DFT results

At the r2SCAN level, iron monoaluminide (P4/mmm, #123) (transition: Néel) shows a magnetic disordering energy of 216 meV per spin, a local magnetic moment size in the magnetically disordered state relative to the ordered state of 97 % and a change in pressure from ordered to disordered local moments of 0.6 GPa.